Within r²SCAN+rVV10, C15H14ClN5O4 (C2/c) is found to have a heat of formation of -0.07 eV per atom.
LiBaNpO5 (C2/c) was studied in r²SCAN with spin–orbit coupling, where its band gap E$_{g}$ including spin-orbit coupling (r2SCAN) equals 0.97 eV.